AgMg₂Zn (Fm3̄m, cubic), Cu(Ag) center, sublattice concentration 1/8; PBE; substitution energy: 0.34 eV
Pt2S2SeTe (Pm), As substituting for Te, 1 in 4; optB88-vdW (remark: doubtful: it includes the strain energy of another functional's geometry); substitution energy: 0.00 eV
HfS₄Sn (Imma, orthorhombic), Al(Sn) center, sublattice concentration 1/4; r²SCAN (remark: doubtful: it includes the strain energy of another functional's geometry); substitution energy: -0.77 eV
N₃NbTi₂ (I4/mmm, tetragonal), W(Nb) center, sublattice concentration 1/5; PBE+rVV10L (remark: doubtful: it includes the strain energy of another functional's geometry); substitution energy: 2.19 eV